Computed values

formula & symmetry & method & volume [A^3/atom] \\
\hline
Co$_2$NiAl$_5$ & I4mm & GGA-PBEsol & 12 \\
Ba$_3$ZnHgP$_4$ & Cm & N12 & 26 \\